* Ni$_2$PtPd$_3$Fe$_3$ [No. 8]: OFR2 (remark: doubtful: it includes the strain energy of another functional's geometry) energy of mixing from Fe3Pt4Ni2 and Fe3Pd4Ni2 in the C2/m structure 0.011 meV/atom